TiNi4Al3 (I4/mmm); DFT (PBEsol); average volume per atom: 12 Å3/atom
RuPt2AgCu4 (R-3m), (11-20) plane strained biaxially by +1.5%; PET-OMat-S (machine-learned potential); average volume per atom: 14 Å3/atom
PbCdSTe (R3m), at 1.5 GPa; hybrid DFT (HSE06); average volume per atom: 26 Å3/atom
La4PtO8 (Cmmm); hybrid DFT (HSE06); average volume per atom: 14 Å3/atom